Relaxed structures from a DFT study of F on N's site at the threading edge (a-type) dislocation in GaN (P63mc)

They can include metastable forms and reference structures, such as a clean host or a free molecule. Learned potentials proposed many of the starting structures, and made any amorphous part.

The defect in the dipole's cell (FGa340N339, charge -2), relaxed in r2SCAN:
680
Lattice="27.1075 0 -0.0001 1.6682 27.6389 -0.0003 0 0 10.3674" pbc="T T T"
Ga 19.446 0.136 0.004
Ga 22.795 0.154 0.001
Ga 16.069 0.299 0.008
Ga 26.222 0.358 0.004
Ga 12.667 0.523 0.007
Ga 2.528 0.55 0.006
Ga 5.922 0.704 0.006
Ga 9.28 0.697 0.007
Ga 17.826 2.921 0.004
Ga 21.131 2.87 0.002
Ga 24.449 2.928 0.002
Ga 0.724 3.095 0.003
Ga 14.473 3.081 0.004
Ga 4.146 3.297 0.005
Ga 11.066 3.3 0.005
Ga 7.609 3.468 0.006
Ga 19.524 5.623 0.001
Ga 22.768 5.618 0
Ga 16.27 5.711 -0.001
Ga 26.037 5.697 -0.001
Ga 18.041 8.431 0.001
Ga 21.161 8.376 0
Ga 24.29 8.406 0.001
Ga 27.397 8.525 0.003
Ga 14.956 8.566 0.003
Ga 3.325 8.734 0.004
Ga 11.944 8.773 0.002
Ga 16.61 11.32 -0.001
Ga 25.756 11.26 0
Ga 1.658 11.457 0.001
Ga 13.618 11.519 0
Ga 3.07 14.449 0.001
Ga 12.215 14.499 0.002
Ga 6.105 14.612 0.002
Ga 9.177 14.627 0.003
Ga 13.773 17.233 0.001
Ga 4.56 17.334 0.004
Ga 7.642 17.401 0.005
Ga 10.726 17.365 0.005
Ga 2.949 20.048 0.004
Ga 15.415 19.966 0.003
Ga 6.07 20.146 0.006
Ga 12.329 20.099 0.006
Ga 9.206 20.163 0.007
Ga 4.398 22.844 0.002
Ga 14.064 22.79 0.003
Ga 7.624 22.908 0.005
Ga 10.844 22.889 0.005
Ga 22.771 24.955 0.006
Ga 19.334 25.114 0.014
Ga 26.3 25.258 0.002
Ga 15.914 25.394 0.005
Ga 2.599 25.457 0.003
Ga 5.948 25.595 0.004
Ga 9.257 25.636 0.005
Ga 12.564 25.567 0.005
Ga 20.602 22.147 0.068
N 21.161 8.377 1.95
N 3.332 8.753 1.944
N 11.931 8.796 1.942
N 6.157 9.159 1.897
N 9.115 9.186 1.893
N 19.644 11.191 1.938
N 22.706 11.167 1.937
N 16.613 11.332 1.942
N 25.753 11.27 1.941
N 1.649 11.476 1.942
N 13.622 11.54 1.942
N 4.583 11.784 1.929
N 10.689 11.82 1.928
N 7.634 11.923 1.924
N 21.183 13.935 1.917
N 24.202 14.002 1.926
N 18.178 14.078 1.929
N 27.191 14.208 1.936
N 15.201 14.3 1.939
N 3.052 14.471 1.938
N 12.225 14.52 1.939
N 6.096 14.627 1.938
N 9.179 14.642 1.938
N 22.676 16.718 1.901
N 19.719 16.794 1.903
N 25.636 16.919 1.919
N 16.773 17.058 1.929
N 1.505 17.183 1.937
N 4.552 17.346 1.943
N 13.776 17.252 1.941
N 7.639 17.41 1.945
N 10.728 17.377 1.945
N 23.907 19.575 1.892
N 18.539 19.771 1.929
N 26.942 19.88 1.936
N 15.444 19.969 1.944
N 2.936 20.052 1.946
N 20.524 22.384 1.945
N 25.042 22.505 1.915
N 28.281 22.699 1.946
N 19.452 0.128 1.975
N 22.803 0.137 1.973
N 16.053 0.297 1.972
N 26.229 0.327 1.967
N 2.53 0.519 1.968
N 12.658 0.502 1.971
N 5.921 0.685 1.975
N 9.274 0.681 1.976
N 17.826 2.908 1.969
N 21.133 2.859 1.967
N 24.452 2.908 1.967
N 0.728 3.066 1.967
N 14.465 3.065 1.97
N 4.146 3.265 1.973
N 11.06 3.272 1.974
N 7.606 3.461 1.987
N 19.523 5.617 1.961
N 22.77 5.61 1.961
N 16.262 5.705 1.964
N 26.043 5.685 1.963
N 2.267 5.849 1.968
N 12.95 5.875 1.969
N 5.687 6.122 1.98
N 9.537 6.152 1.98
N 18.037 8.436 1.951
N 24.293 8.408 1.95
N 27.403 8.534 1.95
N 14.948 8.579 1.951
N 6.066 20.148 1.951
N 12.336 20.103 1.951
N 9.206 20.165 1.952
N 17.285 22.606 1.951
N 4.399 22.834 1.955
N 14.057 22.783 1.956
N 7.623 22.899 1.958
N 10.84 22.883 1.959
N 22.807 24.953 1.985
N 19.288 25.167 1.975
N 26.317 25.229 1.965
N 2.607 25.429 1.962
N 15.892 25.379 1.966
N 5.948 25.575 1.965
N 9.253 25.621 1.967
N 12.554 25.552 1.966
Ga 22.385 18.565 2.52
Ga 20.004 18.666 2.525
Ga 19.471 1.978 2.596
Ga 22.792 1.989 2.595
Ga 16.113 2.129 2.598
Ga 26.174 2.158 2.597
Ga 12.724 2.336 2.601
Ga 2.475 2.352 2.6
Ga 5.905 2.538 2.604
Ga 9.306 2.535 2.604
Ga 21.142 4.701 2.595
Ga 17.874 4.751 2.596
Ga 24.419 4.75 2.595
Ga 0.637 4.896 2.597
Ga 14.567 4.898 2.597
Ga 4.032 5.095 2.604
Ga 11.185 5.106 2.603
Ga 7.604 5.321 2.641
Ga 16.444 7.545 2.597
Ga 19.581 7.46 2.595
Ga 22.736 7.452 2.595
Ga 25.888 7.524 2.596
Ga 1.901 7.67 2.599
Ga 13.348 7.696 2.599
Ga 4.929 7.881 2.601
Ga 10.342 7.908 2.599
Ga 21.168 10.217 2.59
Ga 24.255 10.248 2.592
Ga 18.09 10.278 2.593
Ga 15.053 10.425 2.595
Ga 27.316 10.375 2.595
Ga 3.219 10.592 2.594
Ga 12.06 10.637 2.593
Ga 6.14 10.95 2.595
Ga 9.141 10.972 2.594
Ga 19.646 13.027 2.582
Ga 22.704 13 2.582
Ga 25.745 13.107 2.587
Ga 16.633 13.177 2.587
Ga 1.641 13.318 2.591
Ga 13.65 13.388 2.591
Ga 4.611 13.598 2.595
Ga 10.676 13.631 2.596
Ga 7.642 13.721 2.596
Ga 21.175 15.76 2.556
Ga 24.192 15.835 2.573
Ga 18.19 15.926 2.572
Ga 27.191 16.046 2.587
Ga 15.226 16.153 2.588
Ga 3.067 16.3 2.593
Ga 12.226 16.35 2.595
Ga 6.109 16.446 2.597
Ga 9.179 16.461 2.597
Ga 25.516 18.729 2.575
Ga 16.94 18.902 2.577
Ga 1.433 19.017 2.588
Ga 13.862 19.088 2.59
Ga 4.523 19.174 2.594
Ga 7.641 19.237 2.596
Ga 10.761 19.206 2.595
Ga 18.899 21.605 2.574
Ga 26.745 21.707 2.588
Ga 15.64 21.801 2.585
Ga 2.821 21.881 2.59
Ga 12.431 21.936 2.592
Ga 6.027 21.979 2.593
Ga 9.23 21.997 2.594
Ga 20.945 24.095 2.583
Ga 24.636 24.29 2.592
Ga 17.541 24.416 2.586
Ga 28.067 24.514 2.59
Ga 14.19 24.611 2.592
Ga 4.31 24.663 2.592
Ga 7.611 24.734 2.595
Ga 10.892 24.718 2.595
Ga 22.782 26.833 2.593
Ga 19.38 26.985 2.593
Ga 26.224 27.055 2.593
Ga 15.983 27.204 2.597
Ga 2.533 27.255 2.595
Ga 5.923 27.414 2.597
Ga 12.604 27.39 2.597
Ga 9.266 27.465 2.598
Ga 7.644 8.443 2.724
Ga 23.823 21.274 2.694
F 21.289 21.013 4.424
N 16.451 7.539 4.542
N 19.583 7.457 4.543
N 22.736 7.451 4.543
N 25.884 7.521 4.542
N 1.886 7.661 4.538
N 13.367 7.683 4.538
N 4.899 7.857 4.529
N 10.379 7.88 4.527
N 7.648 8.15 4.517
N 21.168 10.201 4.533
N 24.262 10.231 4.534
N 18.084 10.259 4.535
N 15.044 10.4 4.536
N 27.328 10.353 4.535
N 3.234 10.569 4.533
N 12.05 10.613 4.533
N 6.158 10.906 4.512
N 9.128 10.93 4.51
N 19.638 12.999 4.52
N 22.711 12.974 4.52
N 16.611 13.143 4.528
N 25.772 13.072 4.525
N 1.67 13.287 4.531
N 13.628 13.358 4.533
N 4.633 13.569 4.527
N 10.659 13.604 4.527
N 7.644 13.697 4.524
N 21.174 15.726 4.492
N 24.243 15.777 4.504
N 18.15 15.871 4.508
N 27.233 16.004 4.524
N 15.196 16.116 4.53
N 3.095 16.274 4.532
N 12.205 16.324 4.534
N 6.12 16.427 4.533
N 9.172 16.442 4.534
N 22.689 18.454 4.467
N 19.733 18.572 4.49
N 25.641 18.691 4.498
N 16.831 18.871 4.515
N 1.486 18.997 4.53
N 13.815 19.067 4.535
N 4.544 19.162 4.538
N 7.642 19.228 4.541
N 10.743 19.194 4.541
N 23.818 21.318 4.506
N 18.734 21.609 4.532
N 26.789 21.713 4.539
N 15.589 21.802 4.544
N 2.843 21.886 4.545
N 12.412 21.938 4.549
N 6.033 21.983 4.548
N 9.225 22 4.549
N 19.47 2.011 4.563
N 22.799 2.021 4.561
N 16.11 2.165 4.561
N 26.179 2.196 4.558
N 2.478 2.388 4.563
N 12.719 2.372 4.565
N 5.907 2.563 4.573
N 9.302 2.561 4.574
N 21.145 4.718 4.554
N 17.875 4.769 4.555
N 24.42 4.77 4.554
N 0.634 4.921 4.555
N 14.571 4.92 4.557
N 4.029 5.123 4.565
N 11.187 5.133 4.566
N 7.604 5.332 4.599
N 20.968 24.211 4.559
N 24.654 24.335 4.559
N 17.524 24.472 4.558
N 28.075 24.546 4.555
N 14.178 24.639 4.557
N 4.314 24.686 4.555
N 10.886 24.735 4.557
N 7.611 24.752 4.556
N 22.791 26.878 4.57
N 19.379 27.041 4.563
N 26.233 27.104 4.558
N 2.539 27.295 4.558
N 15.974 27.251 4.562
N 5.927 27.443 4.562
N 12.596 27.421 4.564
N 9.264 27.488 4.564
Ga 22.693 16.686 5.145
Ga 19.704 16.78 5.149
Ga 24.054 19.576 5.136
Ga 19.446 0.147 5.188
Ga 22.798 0.16 5.186
Ga 16.058 0.319 5.193
Ga 26.224 0.36 5.188
Ga 12.663 0.528 5.191
Ga 2.529 0.552 5.189
Ga 5.922 0.704 5.19
Ga 9.279 0.698 5.19
Ga 17.824 2.926 5.187
Ga 21.132 2.873 5.186
Ga 24.45 2.93 5.185
Ga 0.724 3.095 5.187
Ga 14.47 3.087 5.188
Ga 4.146 3.297 5.188
Ga 11.064 3.301 5.188
Ga 7.609 3.469 5.19
Ga 19.524 5.624 5.184
Ga 22.768 5.618 5.184
Ga 16.269 5.712 5.183
Ga 26.038 5.697 5.183
Ga 2.259 5.862 5.18
Ga 12.96 5.883 5.179
Ga 5.69 6.146 5.177
Ga 9.538 6.18 5.176
Ga 18.04 8.43 5.185
Ga 21.161 8.375 5.184
Ga 24.29 8.405 5.184
Ga 27.398 8.523 5.186
Ga 14.955 8.565 5.186
Ga 3.325 8.733 5.187
Ga 11.944 8.774 5.186
Ga 6.191 9.104 5.168
Ga 9.089 9.131 5.165
Ga 19.641 11.185 5.18
Ga 22.705 11.162 5.18
Ga 16.607 11.317 5.182
Ga 25.76 11.254 5.183
Ga 1.659 11.455 5.184
Ga 13.618 11.52 5.183
Ga 4.604 11.757 5.182
Ga 10.675 11.793 5.181
Ga 7.637 11.899 5.181
Ga 21.179 13.938 5.17
Ga 24.212 13.981 5.175
Ga 18.168 14.064 5.174
Ga 27.207 14.181 5.179
Ga 15.192 14.28 5.179
Ga 3.071 14.449 5.184
Ga 12.214 14.5 5.185
Ga 6.106 14.612 5.186
Ga 9.176 14.627 5.186
Ga 25.657 16.892 5.17
Ga 16.767 17.04 5.172
Ga 1.521 17.164 5.18
Ga 13.771 17.235 5.184
Ga 4.562 17.334 5.186
Ga 7.643 17.401 5.188
Ga 10.725 17.365 5.188
Ga 18.42 19.779 5.159
Ga 26.989 19.873 5.168
Ga 2.954 20.048 5.183
Ga 15.408 19.964 5.18
Ga 6.072 20.146 5.188
Ga 12.327 20.098 5.187
Ga 9.206 20.162 5.189
Ga 25.054 22.51 5.168
Ga 17.258 22.629 5.191
Ga 28.291 22.712 5.18
Ga 4.404 22.846 5.186
Ga 14.057 22.792 5.187
Ga 7.626 22.908 5.188
Ga 10.843 22.89 5.189
Ga 22.777 24.977 5.196
Ga 19.299 25.192 5.203
Ga 26.304 25.265 5.186
Ga 15.904 25.404 5.189
Ga 2.602 25.46 5.187
Ga 5.949 25.596 5.188
Ga 9.257 25.637 5.189
Ga 12.562 25.569 5.189
Ga 21.253 19.342 5.312
Ga 20.383 22.452 5.252
N 19.523 5.617 7.145
N 22.77 5.609 7.145
N 16.262 5.705 7.148
N 26.043 5.684 7.147
N 18.037 8.435 7.134
N 21.161 8.376 7.133
N 24.293 8.407 7.134
N 27.404 8.531 7.134
N 14.947 8.578 7.135
N 3.333 8.751 7.127
N 11.931 8.795 7.126
N 6.157 9.158 7.08
N 9.115 9.186 7.077
N 19.644 11.191 7.121
N 22.705 11.166 7.121
N 16.612 11.329 7.126
N 25.756 11.262 7.124
N 1.652 11.471 7.125
N 13.622 11.538 7.126
N 4.584 11.783 7.113
N 10.689 11.819 7.112
N 7.634 11.922 7.108
N 21.183 13.937 7.102
N 24.211 13.983 7.109
N 18.174 14.072 7.112
N 27.198 14.195 7.118
N 15.199 14.296 7.122
N 3.056 14.467 7.122
N 12.224 14.518 7.122
N 6.097 14.626 7.121
N 9.179 14.641 7.122
N 22.7 16.668 7.071
N 19.71 16.775 7.08
N 25.66 16.899 7.106
N 16.762 17.054 7.115
N 1.518 17.18 7.122
N 4.558 17.346 7.127
N 13.769 17.251 7.125
N 7.64 17.41 7.129
N 10.725 17.377 7.129
N 24.096 19.543 7.055
N 18.385 19.793 7.092
N 27.014 19.885 7.114
N 15.383 19.978 7.123
N 2.964 20.057 7.127
N 6.074 20.15 7.133
N 12.314 20.107 7.132
N 9.201 20.166 7.135
N 20.456 22.427 7.102
N 25.058 22.505 7.114
N 17.259 22.619 7.137
N 28.291 22.704 7.132
N 4.404 22.837 7.139
N 14.045 22.789 7.14
N 7.623 22.902 7.142
N 10.835 22.886 7.142
N 26.317 25.229 7.149
N 2.608 25.432 7.146
N 15.887 25.386 7.15
N 5.949 25.577 7.149
N 19.451 0.13 7.158
N 22.803 0.137 7.157
N 16.05 0.303 7.157
N 26.229 0.327 7.151
N 2.53 0.52 7.152
N 12.656 0.504 7.155
N 5.921 0.686 7.158
N 9.274 0.683 7.159
N 17.825 2.909 7.153
N 21.133 2.859 7.151
N 24.452 2.908 7.151
N 0.728 3.066 7.151
N 14.464 3.067 7.154
N 4.146 3.265 7.157
N 11.059 3.274 7.158
N 7.606 3.462 7.171
N 2.267 5.848 7.151
N 12.949 5.875 7.153
N 5.687 6.121 7.163
N 9.537 6.152 7.164
N 21.269 19.509 7.15
N 22.806 24.951 7.169
N 19.278 25.185 7.165
N 9.252 25.623 7.151
N 12.551 25.555 7.15
Ga 21.176 15.761 7.749
Ga 22.671 18.465 7.734
Ga 19.751 18.612 7.731
Ga 19.471 1.979 7.781
Ga 22.792 1.989 7.779
Ga 16.112 2.132 7.784
Ga 26.174 2.158 7.781
Ga 12.724 2.337 7.786
Ga 2.475 2.352 7.784
Ga 5.905 2.539 7.788
Ga 9.306 2.536 7.788
Ga 21.142 4.701 7.779
Ga 17.874 4.751 7.78
Ga 24.418 4.75 7.779
Ga 0.637 4.896 7.781
Ga 14.567 4.899 7.782
Ga 4.032 5.095 7.787
Ga 11.184 5.107 7.787
Ga 7.604 5.321 7.825
Ga 16.444 7.545 7.781
Ga 19.581 7.459 7.779
Ga 22.735 7.451 7.779
Ga 25.888 7.523 7.78
Ga 1.902 7.668 7.783
Ga 13.348 7.696 7.783
Ga 4.929 7.88 7.784
Ga 10.342 7.908 7.783
Ga 21.167 10.216 7.775
Ga 24.255 10.246 7.777
Ga 18.09 10.277 7.777
Ga 15.052 10.423 7.779
Ga 27.318 10.37 7.779
Ga 3.221 10.589 7.778
Ga 12.059 10.636 7.777
Ga 6.141 10.949 7.778
Ga 9.141 10.971 7.777
Ga 19.647 13.026 7.767
Ga 22.704 12.997 7.766
Ga 25.754 13.095 7.774
Ga 16.63 13.173 7.773
Ga 1.647 13.311 7.775
Ga 13.648 13.385 7.775
Ga 4.614 13.595 7.779
Ga 10.675 13.63 7.78
Ga 7.642 13.72 7.78
Ga 24.22 15.803 7.765
Ga 18.177 15.911 7.763
Ga 27.211 16.029 7.77
Ga 15.216 16.146 7.77
Ga 3.077 16.296 7.777
Ga 12.221 16.347 7.779
Ga 6.113 16.444 7.781
Ga 9.178 16.459 7.781
Ga 25.634 18.714 7.772
Ga 16.847 18.906 7.77
Ga 1.479 19.016 7.773
Ga 13.826 19.088 7.777
Ga 4.539 19.174 7.779
Ga 7.642 19.237 7.78
Ga 10.749 19.206 7.78
Ga 23.84 21.228 7.828
Ga 18.864 21.591 7.757
Ga 26.761 21.703 7.771
Ga 15.623 21.804 7.773
Ga 2.828 21.883 7.774
Ga 12.423 21.938 7.776
Ga 6.029 21.98 7.777
Ga 9.228 21.998 7.778
Ga 20.936 24.094 7.805
Ga 24.636 24.287 7.778
Ga 17.535 24.422 7.773
Ga 28.068 24.517 7.774
Ga 14.187 24.615 7.776
Ga 4.311 24.665 7.776
Ga 7.611 24.736 7.779
Ga 10.89 24.72 7.779
Ga 22.781 26.832 7.779
Ga 19.378 26.993 7.79
Ga 26.223 27.055 7.778
Ga 15.982 27.208 7.782
Ga 2.534 27.257 7.78
Ga 5.924 27.415 7.781
Ga 12.603 27.392 7.782
Ga 9.266 27.466 7.782
Ga 7.645 8.441 7.907
N 19.469 2.004 9.747
N 22.798 2.017 9.745
N 16.115 2.153 9.747
N 26.178 2.194 9.742
N 2.477 2.388 9.747
N 12.721 2.369 9.749
N 21.144 4.716 9.738
N 17.875 4.766 9.739
N 24.42 4.769 9.738
N 0.634 4.921 9.739
N 14.573 4.916 9.741
N 4.029 5.123 9.749
N 16.452 7.538 9.726
N 19.584 7.457 9.727
N 22.736 7.451 9.727
N 25.883 7.522 9.726
N 1.885 7.662 9.722
N 13.368 7.682 9.722
N 4.898 7.857 9.713
N 10.379 7.88 9.711
N 7.648 8.15 9.701
N 21.168 10.202 9.717
N 24.261 10.233 9.718
N 18.085 10.26 9.719
N 15.046 10.402 9.72
N 27.325 10.356 9.72
N 3.232 10.57 9.717
N 12.05 10.613 9.717
N 6.157 10.906 9.696
N 9.128 10.929 9.694
N 19.639 13.002 9.704
N 22.71 12.978 9.703
N 16.616 13.148 9.713
N 25.764 13.082 9.712
N 1.667 13.289 9.716
N 13.629 13.357 9.718
N 4.632 13.57 9.711
N 10.659 13.604 9.711
N 7.644 13.697 9.708
N 21.175 15.734 9.678
N 24.216 15.803 9.695
N 18.17 15.887 9.698
N 27.224 16.01 9.709
N 15.198 16.113 9.713
N 3.091 16.274 9.716
N 12.206 16.324 9.718
N 6.119 16.427 9.718
N 9.172 16.442 9.718
N 22.647 18.495 9.658
N 19.757 18.588 9.66
N 25.618 18.708 9.706
N 16.834 18.867 9.715
N 1.478 18.998 9.719
N 13.817 19.067 9.724
N 4.541 19.163 9.724
N 7.641 19.228 9.726
N 10.743 19.194 9.726
N 23.718 21.328 9.65
N 18.753 21.577 9.707
N 26.759 21.709 9.723
N 15.597 21.8 9.731
N 2.832 21.885 9.73
N 12.414 21.937 9.733
N 6.029 21.983 9.733
N 9.224 22 9.734
N 24.65 24.33 9.742
N 17.533 24.458 9.742
N 28.071 24.543 9.738
N 14.182 24.637 9.741
N 4.312 24.685 9.739
N 10.886 24.735 9.741
N 7.61 24.751 9.74
N 26.231 27.099 9.742
N 15.978 27.243 9.747
N 2.538 27.293 9.742
N 5.926 27.442 9.746
N 12.598 27.419 9.748
N 9.264 27.488 9.748
N 5.907 2.563 9.757
N 9.303 2.56 9.758
N 11.188 5.131 9.75
N 7.605 5.331 9.783
N 21.004 24.109 9.769
N 22.789 26.867 9.755
N 19.391 27.002 9.757
Ga 21.256 19.8 9.954
Ga 9.089 9.131 10.349
Ga 19.731 16.815 10.35
Ga 24.018 19.598 10.338
Ga 25.005 22.493 10.329
Ga 2.258 5.862 10.364
Ga 12.962 5.881 10.363
Ga 5.69 6.146 10.361
Ga 9.539 6.178 10.36
Ga 6.191 9.104 10.352
Ga 19.642 11.188 10.364
Ga 22.705 11.165 10.364
Ga 4.604 11.758 10.366
Ga 10.675 11.793 10.365
Ga 7.637 11.899 10.365
Ga 21.179 13.945 10.352
Ga 24.203 13.998 10.361
Ga 18.174 14.074 10.36
Ga 27.204 14.186 10.365
Ga 15.193 14.279 10.364
Ga 22.659 16.731 10.355
Ga 25.645 16.897 10.356
Ga 16.771 17.035 10.358
Ga 1.516 17.164 10.365
Ga 18.439 19.767 10.356
Ga 26.98 19.876 10.361
Ga 17.296 22.613 10.365
Ga 28.273 22.708 10.362
